| compound | symmetry | system | functional | remark | result | lab value |
|---|---|---|---|---|---|---|
| Ga6PAs2Sb3 | P3m1 | - | AM05 | - | computed gap between filled and empty levels 0.000 eV | - |
| Mg3Gd2Ni2 | Cmmm | (1 1 0) facet, 7.6 Å thick film | hybrid DFT (HSE06) | - | density of states within about 0.2 eV of the Fermi level 0.480 states/eV per atom; spin polarisation near the Fermi level 22.86 %; largest spin moment on one atom 7.214 μB | - |
| Zn5SeTe4 | I-4m2 | - | HISS | - | mean electron effective mass 0.13 electron masses | - |
| NbCo3 | R-3m | - | SevenNet-l3i5 (machine-learned potential) | - | formation energy -0.19 eV per atom | NbCo3 (phase not stated): formation enthalpy = -14.1 kcal/mol (298 K) |
| W2CrSe4Te2 | P3m1 | - | DD-RSH-CAM | not the ground state; doubtful: the cells may be in different spin or electronic states, so their differences needn't come from the stated change | computed gap between filled and empty levels 1.193 eV | - |
| ilmenite-type zinc metagermanate | R-3 | Ir_{Zn}, on 1 of 8 sublattice sites | hybrid DFT (HSE06) | doubtful | computed widest gap near the Fermi level 2.305 eV | - |
| Ni3GaTe2 | P6_3/mmc | sheet, thickness 1 layer | DFT-LDA | - | computed band gap 0.00 eV | - |
| In5GaTeSe5 | Cm | - | HSE06+D3 | - | volume 30.4 Å³ per atom | - |